YOsB2 (Pnma): theory against experiment

Band gap
- calculated, r²SCAN: 0.00 eV
- calculated, GGA-PBE: 0.00 eV
- expt.: 0 eV (B2LuRu type, a metal, no gap)